DFT results

| compound | space group | case | functional | remark | result |
|---|---|---|---|---|---|
| Zn2SSe | Cm | - | SCAN | doubtful: it includes the strain energy of another functional's geometry | ΔHf -0.9 eV atom⁻¹ |
| Mg3Cu5 | C222 | uniaxially strained by +2% along [001] | SCAN | - | D(E) averaged from about 0.2 eV below to about 0.2 eV above EF 0.298 states/eV per atom |
| MgScSe2I | I-4m2 | - | DFT (PBEsol) | - | Debye temperature (elastic) 191.4 K |
| Ti2CN | P4/mmm | +3% (001) biaxial strain, out-of-plane dimension fixed | DFT (PBE) | - | theoretical electronic band gap 0.0 eV |
| tetragonal perovskite RbTaO3 | - | - | DFT-LDA | - | softest optical mode frequency at q = 0 (negative if unstable) 58.45 cm^-1 |
| Sr4IrNiO8 | Cmmm | - | PBE+U | - | maximum local spin moment 1.790 Bohr magnetons |
| rock-salt YS | Fm-3m | - | r2SCAN+rVV10 | - | ΔHf -2.4 eV atom⁻¹ |
| Mg3Cd4HgSe8 | Pm | - | HSE06@PBE | - | theoretical electronic band gap 1.8 eV |
| ReAg2Cl6 | R-3 | - | HSEsol | not the ground state | net spin moment 0.3 μ_B/atom |
| Ba2Na2CS | P-6m2 | - | DFT (r2SCAN) | - | CBM effective mass 0.26 mₑ |
| CuFeW2O8 | C2/c | - | PBE+U | - | net spin moment 0.4 μ_B/atom |
| SnZnO2 | P4mm | - | rVV10 | - | volume per atom 17 Å3/atom |